Simulation summary

Task: estimate the r2SCAN meta-GGA result for Ni2Ho5Sb [I4/mcm, no. 140].
Answer: holmium 5d occupation number per atom 2.2, centroid of the occupied Ho 5d PDOS (EF = 0) -1.83 eV, nickel 3d occupation number per atom 8.8, centroid of the occupied Ni 3d PDOS (EF = 0) -1.99 eV, antimony 5s occupation number per atom 1.5 and centroid of the occupied Sb 5s PDOS (EF = 0) -9.97 eV

Q: What does r2SCAN meta-GGA give for Sc6As3TeSe2 [C2/m, no. 12]?
A: The tellurium 5s occupation number per atom is 1.7, the centroid of the occupied Te 5s PDOS (EF = 0) is -12.70 eV, the tellurium 5p occupation number per atom is 4.7, the centroid of the occupied Te 5p PDOS (EF = 0) is -4.25 eV, the selenium 4p occupation number per atom is 4.8 and the centroid of the occupied Se 4p PDOS (EF = 0) is -4.71 eV.

Q: What does r2SCAN+rVV10 give for Pt3Cs2Po4 [Fmmm, no. 69]?
A: The cesium 5p occupation number per atom is 6.0, the DOS-weighted average of E − E_VBM over occupied Cs 5p states is -9.53 eV, the platinum 5d occupation number per atom is 9.1, the DOS-weighted average of E − E_VBM over occupied Pt 5d states is -2.67 eV, the polonium 6p occupation number per atom is 4.3 and the DOS-weighted average of E − E_VBM over occupied Po 6p states is -3.07 eV.

Q: What does r2SCAN+U give for UCrLaO6 [P-31c, no. 163]?
A: The uranium 6d occupation number per atom is 1.7, the DOS-weighted average of E − E_VBM over occupied U 6d states is -4.19 eV, the uranium 5f occupation number per atom is 2.4, the DOS-weighted average of E − E_VBM over occupied U 5f states is -2.56 eV, the oxygen 2p occupation number per atom is 4.7 and the DOS-weighted average of E − E_VBM over occupied O 2p states is -2.99 eV.

Task: estimate the r2SCAN meta-GGA result for CsZn4B3O9 [P2/c, no. 13].
Answer: cesium 5p occupation number per atom 6.0, DOS-weighted average of E − E_VBM over occupied Cs 5p states -6.46 eV, zinc 3d occupation number per atom 9.9, DOS-weighted average of E − E_VBM over occupied Zn 3d states -4.44 eV, boron 2p occupation number per atom 1.0 and DOS-weighted average of E − E_VBM over occupied B 2p states -4.79 eV

Task: estimate the r2SCAN meta-GGA result for Au3Cr [Pmmn, no. 59].
Answer: chromium 3d occupation number per atom 5.0, centroid of the occupied Cr 3d PDOS (EF = 0) -1.57 eV, gold 5d occupation number per atom 9.7 and centroid of the occupied Au 5d PDOS (EF = 0) -4.59 eV

Task: estimate the r2SCAN meta-GGA result for La3Ni7Ge4 [C2/m].
Answer: lanthanum 5d occupation number per atom 2.4, centroid of the occupied La 5d PDOS (EF = 0) -2.86 eV, lanthanum 4f occupation number per atom 0.2, centroid of the occupied La 4f PDOS (EF = 0) -1.76 eV, nickel 3d occupation number per atom 8.9 and centroid of the occupied Ni 3d PDOS (EF = 0) -1.87 eV

Q: What does r2SCAN meta-GGA give for Ni3IrSb8 [P2/m]?
A: The antimony 5p occupation number per atom is 3.3 and the centroid of the occupied Sb 5p PDOS (EF = 0) is -3.38 eV.

Task: estimate the r2SCAN meta-GGA result for MgHf2Rh2 [P4/mbm].
Answer: hafnium 5d occupation number per atom 3.0, centroid of the occupied Hf 5d PDOS (EF = 0) -2.62 eV, rhodium 4d occupation number per atom 8.4 and centroid of the occupied Rh 4d PDOS (EF = 0) -3.03 eV

Task: estimate the r2SCAN+rVV10 result for KYGeS4 [P21].
Answer: potassium 3p occupation number per atom 6.0, DOS-weighted average of E − E_VBM over occupied K 3p states -12.79 eV, yttrium 4d occupation number per atom 1.7, germanium 4s occupation number per atom 1.1, DOS-weighted average of E − E_VBM over occupied Ge 4s states -9.81 eV and germanium 4p occupation number per atom 2.2

Q: What does r2SCAN meta-GGA give for InCoTi [P-62m, no. 189]?
A: The titanium 3d occupation number per atom is 2.9, the centroid of the occupied Ti 3d PDOS (EF = 0) is -1.51 eV, the cobalt 3d occupation number per atom is 7.9, the centroid of the occupied Co 3d PDOS (EF = 0) is -1.70 eV, the indium 5s occupation number per atom is 1.2 and the centroid of the occupied In 5s PDOS (EF = 0) is -6.24 eV.

Task: estimate the r2SCAN+rVV10 result for KNp2S4 [P2/m].
Answer: potassium 3p occupation number per atom 6.0, centroid of the occupied K 3p PDOS (EF = 0) -14.29 eV, neptunium 6d occupation number per atom 2.1, neptunium 5f occupation number per atom 4.0, centroid of the occupied Np 5f PDOS (EF = 0) -1.18 eV and sulfur 3p occupation number per atom 4.6